Calculated properties

Within revTPSS, InScB2S6 [R-3] is found to have a m$_e$* of 0.78 m_0. Sc$_3$Y$_2$Al$_3$N$_8$ [Cm, monoclinic] (keeping the Sc$_3$In$_2$Al$_3$N$_8$ lattice) was studied in SCAN, where its m$_e$* equals 0.49 m_0. Within r2SCAN, a 2D slab of Ga$_4$SeS$_3$ (uniaxial strain ε$_{yy}$ = +1.6%, y in-plane and ⊥ shortest lattice vector) is found to have a m$_e$* of 0.21 m_0. Within PBEsol, K$_2$SbNbO$_6$ [Fm$\bar{3}$m, cubic] is found to have a m$_e$* of 0.35 m_0. Within GFN1-xTB (tight binding), 3R-MoS2 [R3m] (+1.5% shear strain between [0001] and [11-20]) (remark: doubtful: it relaxed to a cell whose proportions differ from the given one's by over 8%) is found to have a m$_e$* of 0.79 m_0. As measured, MoS2 (P63/mmc) has an electron mass of 0.85 m_e (approximate, electron-doped surface layer, density of order 1e13 cm-2, ARPES). Within LDA, fluorite ThO$_2$ (+1% isotropic strain within the (001) plane) (remark: doubtful) is found to have a m$_e$* of 1.50 m_0. Al$_4$N$_3$F$_3$ [C2, monoclinic] (-2% isotropic strain within the (001) plane) was studied in PBEsol, where its m$_e$* equals 0.36 m_0. A 2D slab of Bi$_3$SbS$_3$Te$_3$ was studied in PBE+D3, where its m$_e$* equals 0.12 m_0. Within PBE, SnGeSi$_4$O$_{12}$ [C2, monoclinic] is found to have a m$_e$* of 0.66 m_0. Within r2SCAN, TaNbP2O10 [Pm] (remark: doubtful) is found to have a m$_e$* of 1.67 m_0. Within GLLB-SC, CsCu$_2$Br$_3$ [Cmcm, orthorhombic] (+0.5% strain applied along the [010] axis) is found to have a m$_e$* of 0.40 m_0. Within mBJ, polar orthorhombic ZrO$_2$ (+2% isotropic strain within the (100) plane) (remark: doubtful) is found to have a m$_e$* of 1.93 m_0.